| compound | space group | theory | result |
|---|---|---|---|
| TlZnRhF6 | Imma | DFT-HSE06 | theoretical energy gap 3.63 eV |
| Rb4ZnBi2 | R-3m, #166 | r²SCAN+rVV10 | electron effective mass m* 0.22 m_e |
| Sc5Mg4Pt4 | I4/m, #87 | DFT-r2SCAN | interband ε2 at 0.5 eV 76; interband ε2 at 0.75 eV 47; interband ε2 at 1 eV 39; interband ε2 at 1.25 eV 27; interband ε2 at 1.5 eV 20; interband ε2 at 2 eV 16 |
| Ba3In2Ga3 | P63/mmc, #194 | DFT-r2SCAN | mean interband ε″ (800–2500 nm) 23 |
| alpha-Li5GaO4 | - | DFT-r2SCAN | formation energy per atom -2.10 eV per atom |
| C6H16Cl2N12O | Cmc21, #36 | DFT-HSE06 | theoretical energy gap 5.64 eV |
| Ba2Cu3 | R-3m, #166 | DFT-r2SCAN | small-sphere absorption in water over the 400–700 nm range 26 μm²/μm³; small-sphere absorption in water over the 700–1350 nm range 10 μm²/μm³ |
| Pd5SnSb | P4/mmm, #123 | DFT-r2SCAN | Pd-4d N(EF) per eV per Pd atom 0.27; Sn-5s N(EF) per eV per Sn atom 0.032; Sn-5p N(EF) per eV per Sn atom 0.56; Sb-5s N(EF) per eV per Sb atom 0.092; Sb-5p N(EF) per eV per Sb atom 0.34 |
| V4W3Ru2 | P-3m1, #164 | DFT-r2SCAN | small-sphere absorption in water over the 400–700 nm range 8.2 μm²/μm³; small-sphere absorption in water over the 700–1350 nm range 3.6 μm²/μm³ |
| Ir3PtCu2B3 | Amm2, #38 | DFT-r2SCAN | optical dielectric constant (real part, 633 nm) 1.7; optical dielectric constant (imaginary part, 633 nm) 21 |
| GaCrSnO6 | P42nm | r²SCAN+U | ⟨q_Bader⟩(Ga) 2.05 e; ⟨q_Bader⟩(Cr) 2.24 e; ⟨q_Bader⟩(Sn) 2.61 e; ⟨q_Bader⟩(O) -1.15 e |
| CoAl2TeO8 | Cmmm, #65 | r²SCAN+U | Co–O nearest-neighbor distance 1.84 Å; Al–O nearest-neighbor distance 1.86 Å; Te–O nearest-neighbor distance 1.91 Å |
| Ba2ZnSbP | P21/m, #11 | r²SCAN+rVV10 | b-axis hole mass mh,b 0.11 m_e; mh* (6° from c) 0.57 m_e; effective mass of holes at 6° to the bc-plane normal 2.1 m_e |
| KCuScCl6 | C2 | r²SCAN+rVV10 | site-resolved magnetic moment (Cu) 0.59 Bohr magnetons |
| Nb3P | P42/n, #86 | DFT-r2SCAN | elastic constant C11 277 GPa; elastic constant C12 184 GPa; elastic constant C13 158 GPa; elastic constant C33 281 GPa; elastic constant C44 87.3 GPa; elastic constant C66 122 GPa |
| TlHg5Cl11 | C2/m | r²SCAN+rVV10 | band gap pressure coefficient -111 meV/GPa; theoretical volumetric deformation potential of the energy gap 2.05 eV; theoretical direct-gap volume deformation potential aV 1.25 eV; bulk modulus B 18.4 GPa |